Computed values

As measured, Mn3Ir (Pm-3m) has an ordered moment of 2.6 μB (L12 (AuCu3 type), for Mn). When L12 Mn3Ir [Pm-3m] is calculated with BLYP, the spin moment of Mn is 2.79 μB. Measurements on Mg3Bi2 (P-3m1) find a formation enthalpy of -155 kJ/mol (La2O3 type (D5_2), 298 K). When alpha-trimagnesium dibismuthide [P-3m1] is calculated with r²SCAN, the formation energy is -0.3 eV/atom.